pristine MgO(100), ordered monolayer of the phosphonic acid C8H19O3P (R-PO(OH)2 → RPO3H* + H*, R = octyl, H* on a surface anion), 3.79 molecules/nm², 1 per cell / r2SCAN+rVV10 on rev-vdW-DF2 geometries (remark: this kind of calculation missed its lab check; such changes were mostly too negative) / work function change upon coating (vacuum level shift, no band bending): 1.10 eV
OH/NH-terminated β-Si3N4(0001) (6.0 and 6.0 nm⁻², respectively), ordered monolayer of the silanetriol C6H3F5O3Si (O-H* + R-Si(OH)3 → O-Si(OH)2R* + H2O, R = pentafluorophenyl), 2 molecules/nm², 1 per cell / BEEF-vdW on rev-vdW-DF2 geometries (remark: this kind of calculation missed its lab check; such changes were mostly too negative; the silanes aren't cross-linked) / work function change upon coating (vacuum level shift, no band bending): -1.19 eV
bare Ir(111) surface, ordered monolayer of the thiol C6H6S (R-SH → RS* + ½ H2, R = phenyl), 4.49 molecules/nm², 2 per cell / r2SCAN+rVV10 on rev-vdW-DF2 geometries (remark: this kind of calculation missed its lab check; such changes were mostly too negative) / change in work function after coating (Δφ): -2.06 eV
pristine GaN(10-10), ordered monolayer of the thiol C12H23F3S (R-SH → RS* + H*, R = 12,12,12-trifluorododecyl, H* on a surface anion), 2.43 molecules/nm², 2 per cell / r2SCAN+rVV10 on rev-vdW-DF2 geometries (remark: this kind of calculation missed its lab check; such changes were mostly too negative) / work function change upon coating (vacuum level shift, no band bending): -0.55 eV
bare CoSi2(111), ending in a Si-Co-Si trilayer, ordered monolayer of the amine C12H27N (R-NH2 → RNH2*, R = dodecyl), 4.1 molecules/nm², 2 per cell / r2SCAN+rVV10 on rev-vdW-DF2 geometries (remark: this kind of calculation missed its lab check; such changes were mostly too negative; not every molecule is bonded to the surface) / change in work function after coating (Δφ): -2.51 eV
bare wurtzite ZnO(10-10), ordered monolayer of the thiol C12H10S (R-SH → RS* + H*, R = biphenyl-4-yl, H* on a surface anion), 3.98 molecules/nm², 2 per cell / BEEF-vdW on rev-vdW-DF2 geometries (remark: this kind of calculation missed its lab check; such changes were mostly too negative) / work function change upon coating (vacuum level shift, no band bending): -0.39 eV
bare Rh(111) surface, ordered monolayer of the phosphonic acid C6H7O3P (R-PO(OH)2 → RPO3* + H2, R = phenyl), 4.02 molecules/nm², 2 per cell / r2SCAN+rVV10 on rev-vdW-DF2 geometries (remark: this kind of calculation missed its lab check; such changes were mostly too negative) / change in work function after coating (Δφ): -1.05 eV
bare Ta(110), ordered monolayer of the amine C6H7N (R-NH2 → RNH2*, R = phenyl), 5.21 molecules per nm², 2 per cell / optB88-vdW on rev-vdW-DF2 geometries (remark: this kind of calculation missed its lab check; such changes were mostly too negative; noisy by about 0.05 eV; not every molecule is bonded to the surface) / change in work function after coating (Δφ): -1.41 eV
clean rutile GeO2 (110) surface, ordered monolayer of the amine C4H11N (R-NH2 → RNH2*, R = butyl), 2.8 molecules/nm², 1 per cell / optB88-vdW on rev-vdW-DF2 geometries (remark: this kind of calculation missed its lab check; sensitive to the slab's thickness; such changes were mostly too negative) / work function change upon coating (vacuum level shift, no band bending): -2.81 eV
pristine RuAl(110), ordered monolayer of the carboxylic acid C3H6O2 (R-COOH → RCOO* + ½ H2, R = ethyl), 5.32 molecules/nm², 2 per cell / rev-vdW-DF2 (remark: this kind of calculation missed its lab check; r2SCAN+rVV10's magnetism here may be an artefact; such changes were mostly too negative) / change in work function after coating (Δφ): -1.49 eV
bare Cu(111) surface, ordered monolayer of the alcohol C10H5F17O (R-OH → RO* + ½ H2, R = 1H,1H,2H,2H-perfluorodecyl), 3.04 molecules/nm², 1 per cell / r2SCAN+rVV10 on rev-vdW-DF2 geometries (remark: this kind of calculation missed its lab check; such changes were mostly too negative) / change in work function after coating (Δφ): -0.22 eV
clean β-Ga2O3(010), ordered monolayer of the sulfonic acid C4H10O3S (R-SO3H → RSO3* + H*, R = butyl, H* on a surface anion), 1.46 molecules/nm², 1 per cell / rev-vdW-DF2 (remark: this kind of calculation missed its lab check; such changes were mostly too negative) / work function change upon coating (vacuum level shift, no band bending): -0.56 eV
bare Ag(111) surface, ordered monolayer of the phosphonic acid C6H7O3P (R-PO(OH)2 → RPO3* + H2, R = phenyl), 3.47 molecules/nm², 1 per cell / r2SCAN+rVV10 on rev-vdW-DF2 geometries (remark: this kind of calculation missed its lab check; such changes were mostly too negative) / change in work function after coating (Δφ): 0.13 eV
OH-terminated 4H-SiC(0001), one OH per outermost Si atom, ordered monolayer of the silanetriol C12H25F3O3Si (O-H* + R-Si(OH)3 → O-Si(OH)2R* + H2O, R = 12,12,12-trifluorododecyl), 3.49 molecules/nm², 2 per cell / optB88-vdW on rev-vdW-DF2 geometries (remark: this kind of calculation missed its lab check; on the hexagonally stacked one of this polytype's two terraces; such changes were mostly too negative; the silanes aren't cross-linked; the uncoated slab has two close forms, which differ in work function) / work function change upon coating (vacuum level shift, no band bending): 2.12 eV
bare Ni(111) surface, ordered monolayer of C6H6O (R-OH → RO* + ½ H2, R = phenyl), 4.81 molecules/nm², 2 per cell / optB88-vdW on rev-vdW-DF2 geometries (remark: this kind of calculation missed its lab check; such changes were mostly too negative; noisy by about 0.05 eV) / change in work function after coating (Δφ): -1.37 eV
bare monoclinic HfO2(001), ordered monolayer of the carboxylic acid C13H10O2 (R-COOH → RCOO* + H*, R = biphenyl-4-yl, H* on a surface anion), 2.53 molecules per nm², 2 per cell / rev-vdW-DF2 (remark: this kind of calculation missed its lab check; such changes were mostly too negative; the surface may rebuild to a lower form; includes a rearrangement of the surface) / work function change upon coating (vacuum level shift, no band bending): -1.87 eV